a collision-limit estimate on CCSD(T)//PBE0-D3(BJ) predicts that the gas-phase reaction TaF4(OH) → TaF3(OH) + F (remark: not checked against measurements) has a log10 of an upper bound on the high-pressure rate constant in s⁻¹ (200 °C) of -47.1, a log10 of an upper bound on the high-pressure rate constant in s⁻¹ (300 °C) of -35.8 and a log10 of an upper bound on the high-pressure rate constant in s⁻¹ (400 °C) of -27.9. a collision-limit estimate on ωB97M-V//PBE0-D3(BJ) gives the gas-phase reaction Rh(Me-amd)3 → Rh(Me-amd)2 + Me-amd (Me-amd: N,N'-dimethylacetamidinato) (remark: not checked against measurements) a log10 of an upper bound on the high-pressure rate constant in s⁻¹ (200 °C) of -5.1, a log10 of an upper bound on the high-pressure rate constant in s⁻¹ (300 °C) of -0.5 and a log10 of an upper bound on the high-pressure rate constant in s⁻¹ (400 °C) of 2.7. a collision-limit estimate on PBE0-D3(BJ) predicts that the gas-phase reaction InH3(CO) → InH3 + CO (remark: not checked against measurements) has a log10 of an upper bound on the high-pressure rate constant in s⁻¹ (200 °C) of 12.8. a collision-limit estimate on PBE0-D3(BJ) gives the gas-phase reaction Ge(NH2)2(NMe2)2 → Ge(NH2)(NMe2)2 + NH2 (remark: not checked against measurements) a log10 of an upper bound on the high-pressure rate constant in s⁻¹ (200 °C) of -18.9, a log10 of an upper bound on the high-pressure rate constant in s⁻¹ (300 °C) of -12.3 and a log10 of an upper bound on the high-pressure rate constant in s⁻¹ (400 °C) of -7.6.